Computed values

r2SCAN+rVV10//rev-vdW-DF2 predicts that the elementary step MoCl3* → MoCl2* + Cl* on β-Mo2N(001) (Mo/N termination) (remark: the same calculation in rev-vdW-DF2 missed its lab check) has an activation energy (Ea) relative to the adsorbed reactant state of 0.00 eV.
rev-vdW-DF2 gives the reaction chd* → cyclo[CH2CHCHCHCHCH]* + H* on Al-terminated γ-TiAl(110) (chd: 1,3-cyclohexadiene) (remark: this method missed its lab check) an activation energy (Ea) relative to the adsorbed reactant state of 0.78 eV and a transition-state energy relative to the gas-phase reactant of 0.13 eV.
r2SCAN+rVV10//rev-vdW-DF2 predicts that the reaction HCl* → Cl* + H* on Mo(321) precovered with 9.0 Cl per nm² (1.11 nm² cell) (remark: the same calculation in rev-vdW-DF2 missed its lab check on clean surfaces' barriers; the layer rearranges into a higher form than its reference, and a lower one may exist; the saddle is mainly another motion than the bond's breaking) has an activation energy (Ea) relative to the adsorbed reactant state of 0.55 eV, a reverse barrier referenced to the products adsorbed separately of 1.99 eV and a transition-state energy relative to the gas-phase reactant of 0.32 eV.
RPBE//rev-vdW-DF2 predicts that *RuH(PF2)2(PF3) → *Ru(PF2)2(PF3) + *H over Ru(0001) has an activation energy (Ea) relative to the adsorbed reactant state of 0.18 eV.
optB88-vdW//rev-vdW-DF2 gives CH3Cl(ads) → CH3(ads) + Cl(ads) on Si-terminated TaSi2(10-12) (remark: the same calculation in rev-vdW-DF2 missed its lab check; a structure isn't fully relaxed) an activation energy (Ea) relative to the adsorbed reactant state of 0.68 eV and a transition-state energy relative to the gas-phase reactant of 0.31 eV.
RPBE//rev-vdW-DF2 gives the reaction Zr(MeCp)* → Zr(cyclo[C(CH2)CHCHCHCH])* + H* on Si-terminated ZrSi2(021) (axes c < a < b) (remark: the barrier may be too low, as DFT didn't follow the whole path) an activation energy (Ea) relative to the adsorbed reactant state of 1.40 eV.
optB88-vdW//rev-vdW-DF2 gives Al(CH3)2F(ads) → Al(CH3)2(ads) + F(ads) on CoAl(110) with mixed Al/Co termination (remark: the same calculation in rev-vdW-DF2 missed its lab check) an activation energy (Ea) relative to the adsorbed reactant state of 0.53 eV and a transition-state energy relative to the gas-phase reactant of -0.80 eV.
r2SCAN+rVV10//rev-vdW-DF2 predicts that the reaction AlH3(N(CH3)3)* → AlH3* + N(CH3)3* on Ir(111) precovered with 11.6 Al per nm² (A = 1.03 nm²) (remark: the same calculation in rev-vdW-DF2 missed its lab check on clean surfaces' barriers; the surface itself rearranges; an adsorbed state may be short-lived; the barrier may be too high, as the path starts above the reactants' lowest state; the saddle has no imaginary mode on a rigid slab; the search may have missed a lower arrangement of the layer) has an activation energy (Ea) relative to the adsorbed reactant state of 0.28 eV.